{"compound": "amorphous phase of As2Se3", "system": "reaction Se-Se + H2 → Se-H + H-Se of one molecule with one Se-Se bond, at one 2.36 Å bond picked as typical, with the attacked Se bonded to 1 Se and 1 As, and the leaving Se to 1 Se and 1 As at an angle of 97° to the bond, with the molecule beside it, before it reacts", "method": "r2SCAN+rVV10", "remark": "a learned potential made the glass", "Se(attacked)–Se(leaving) distance [Å]": 2.37, "Se–H attack distance (target atom to the attacking atom of the molecule) [Å]": 3.21, "H···H distance (attacking atom of the molecule to transferred atom) [Å]": 0.75, "r(leaving Se···transferred H) [Å]": 2.90}
{"compound": "amorphous GeSe2", "system": "reaction Se-Se + H2 → Se-H + H-Se of one molecule with one Se-Se bond, at one 2.35 Å bond picked as typical, with the attacked Se bonded to 1 Se and 1 Ge, and the leaving Se to 1 Se and 1 Ge at an angle of 94° to the bond, with the molecule beside it, before it reacts", "method": "r2SCAN+rVV10", "remark": "a learned potential made the glass", "Se(attacked)–Se(leaving) distance [Å]": 2.35, "Se–H attack distance (target atom to the attacking atom of the molecule) [Å]": 3.23, "H···H distance (attacking atom of the molecule to transferred atom) [Å]": 0.75, "r(leaving Se···transferred H) [Å]": 3.43}